Calculated properties

(0001)-oriented AlN with three-quarters of a monolayer of fluorine atoms, referenced to the topmost aluminum layer, surface Al atom (bonded to 3 N and F; 1.8 Å below the adsorbate-free surface's top heavy atom; one of 2 alike) beside intact adsorbed PH3, 1.00 nm⁻² coverage by r2SCAN ΔSCF on r2SCAN+rVV10 geometries (remark: its lab check passed, but had no case like this; the slab has an unscreened polarization field; a bond of the surface opens) → screening component of the substrate-referenced aluminum 2p3/2 binding-energy shift 0.28 eV